DFT-r2SCAN predicts that an O vacancy in amorphous InGaZnO4 (cooled at 3 K/ps) (mean over O sites bonded to 2 In + 2 Zn) (remark: a learned potential made the glass; not checked against measurements) has an energy relative to the mean O site, charge state +2 of -0.02 eV.